Simulation summary

| Compound | System | Theory | Remark | Result |
|---|---|---|---|---|
| unsupported (011) nanosheet comprising 8 cationic layers of orthorhombic Pca21-Hf0.5Zr0.5O2 | c as the polar axis, Hf and Zr alternating plane by plane, each face of the 37 Å² slab cell carrying 1 × (NH instead of O) | r²SCAN on r²SCAN+rVV10 geometries | not checked against measurements; includes the effect of the field from its faces' net charge; the bare film is only metastable; it may have no barrier to the lower form; only metastable | total-energy change per substitution of NH for O on the bare film, with uptake of NH3 and release of H2O (negative when energetically favoured) 1.118 eV |
| unsupported (011) nanosheet comprising 8 cationic layers of orthorhombic Pca21-HfO2 | top and bottom surfaces each losing 2 O per 37 Å² cell and gaining 2 F per O lost, polar direction c | one-shot HSE06 on r²SCAN+rVV10 orbitals and geometries | not checked against measurements; includes the effect of the field from its faces' net charge; the bare film is only metastable | formation energy of the F-substituted slab from the clean slab and HF with loss of H2O, per O replaced by 2 F (negative if favourable) -2.320 eV |